{"compound": "Li4Cu", "space_group": "#139", "method": "GGA-PBEsol", "lowest zone-centre optic mode frequency (negative when imaginary) [cm-1]": 88.40}